HSE06 without spin-orbit coupling, at 300 K gives Ba2Ta2O7 in Cmcm (carriers: electrons) a HSE06 electron DOS effective mass without SOC of 1.58 mₑ.
r²SCAN gives the (11-20) surface of Sr4PtO6 in R-3c a surface energy of 0.92 J m-2.
G₀W₀@r2SCAN predicts that ternary skutterudite Ge3Ir2S3 in R-3 has an electron energy at the onset of rapid impact ionization from G0W0 of 4.36 eV, a calculated G0W0 band gap used for the impact ionization rates of 1.56 eV, a G0W0 onset of fast hole-initiated impact ionisation of 5.0 eV and a G_0W_0 lifetime τe at E − E_CBM = 15 eV of 0.58 fs.
r2SCAN with the coupling to phonons gives YCoAl2 in Cmcm a r2SCAN electronic specific heat coefficient γ, including any spin-orbit correction of 10.23 mJ/(mol K²).
Boltzmann equation in r2SCAN+U gives A-site-ordered perovskite SrCu3Ti4O12 a mean relative phonon linewidth at 300 K (BTE, r2SCAN+U) of 2.90 %.
HSE gives PrPd3O4 in Pm-3n (remark: 4f levels left out) a calculated VBM–CBM gap of 0.00 eV.
r2SCAN+rVV10, harmonic gives tetradymite-type Sb2Te2Se in R-3m (element: Sb) a 1D u_rms(Sb) at 298 K (r2SCAN) of 0.123 angstrom.
r²SCAN gives NaHg12 in Im-3 a mass per unit volume of 11.75 g cm⁻³, an energy above the convex hull of competing phases of -1 meV per atom, a cohesive energy of the solid of 0.58 eV atom⁻¹ and a DOS at EF of 0.28 per eV per atom.